{"formula": "AuNiPdSn2", "sg": "P3m1, no. 156", "xc": "PET-OMat-S (machine-learned potential)", "lowest optical phonon at the zone centre (negative if imaginary) [cm⁻¹]": 55.46}
{"formula": "Ag3Al2Au3", "sg": "P-62m, no. 189", "case": "(10-10)-oriented surface, thickness t = 6.3 Å", "xc": "DFT-LDA", "work function [eV]": 4.7}
{"formula": "Co7IrNi2", "sg": "C2/m, no. 12", "case": "(100)-oriented surface, thickness t = 6.2 Å", "xc": "DFT (PBEsol)", "computed band gap [eV]": 0.0}
{"formula": "Cl3RbSn", "sg": "P2_1/m, no. 11", "case": "(100)-oriented surface, thickness t = 10.9 Å", "xc": "HISS", "computed band gap [eV]": 4.5}
{"formula": "AgAs2AuCa2", "case": "film with its surfaces parallel to the (11-20) planes, around 9 Å in thickness", "xc": "HSE06 hybrid DFT", "computed smallest direct gap [eV]": 0.930}
{"formula": "Co5PtTaTi", "sg": "Pmm2, no. 25", "case": "Zr_Ta, on 1 of 4 sublattice sites", "xc": "r2SCAN-L", "density of states within about 0.4 eV of the Fermi level [states/eV per atom]": 1.010}
{"formula": "ordered Ba0.5Sr0.5Cl2", "sg": "R-3m, no. 166", "xc": "GLLB-SC", "computed smallest direct gap [eV]": 9.636}
{"formula": "τ-MnAl", "sg": "P4/mmm", "xc": "DFT (PBEsol)", "density of states within about 0.4 eV of the Fermi level [states/eV per atom]": 0.593, "spin polarisation near the Fermi level [%]": -39.56, "largest spin moment on one atom [μB]": 2.289, "experiment": "MnAl (τ, P4/mmm): ordered moment = 1.94 μB (for Mn)"}